Simulation summary

When alpha-nickel molybdate (biaxially strained by +1.6% in the (001) plane) is calculated with HSE06, the volume is 12.5 Å³/atom.
We ran optB88-vdW on NiAg in Pmma (spin-polarized, FM) (remark: doubtful: it includes the strain energy of another functional's geometry) and found that its energy of formation is 0.28 eV/atom.